Calculations on Cs2PdCuF6 (Fm-3m, no. 225) with PET-MAD-S 1.6 (machine-learned potential) yield a volume per atom of 15.4 Å³ per atom.